Simulation summary

Compound  Symmetry  Theory  Result
Ni6AlGe  P4/mmm  r2SCAN  imaginary dielectric function ε_2 (interband only) at 3 eV 8.6; imaginary dielectric function ε_2 (interband only) at 5 eV 7.9
AlFe4Ti  F-43m  r2SCAN  imaginary dielectric function ε_2 (interband only) at 0.5 eV 87; imaginary dielectric function ε_2 (interband only) at 0.75 eV 49; imaginary dielectric function ε_2 (interband only) at 1 eV 53; imaginary dielectric function ε_2 (interband only) at 1.25 eV 39; imaginary dielectric function ε_2 (interband only) at 1.5 eV 33; imaginary dielectric function ε_2 (interband only) at 2 eV 25